{"compound": "elementary step SiH3Cl* → SiH3* + Cl* on δ-phase Ni2Si(100) in the b < a < c axis setting (Ni termination) with Si pre-adsorbed at 13.4 per nm²", "system": "1.05 nm² cell", "method": "rev-vdW-DF2", "transition-state Si–Cl bond length for the bond being broken [Å]": 2.28, "magnitude of the imaginary frequency at the transition state in the rigid-slab approximation [cm^-1]": 136, "q_Bader(ads) at the TS [e]": -0.24, "zero-point energy contribution to the forward activation barrier [eV]": -0.05}